Simulation summary

tetragonal TaNbN (P4/nmm) | HSE06 | V/N: 13.0 Å³ per atom
trigonal Ag₂SnF₆ (P3̄1m) | PET-MAD-S 1.6 (machine-learned potential) (remark: doubtful: the cell is unstable against strain in DFT) | elastic constant C11: 60.32 GPa | elastic constant C12: 54.01 GPa | elastic constant C13: 65.30 GPa | elastic constant C33: 87.72 GPa | elastic constant C44: 6.51 GPa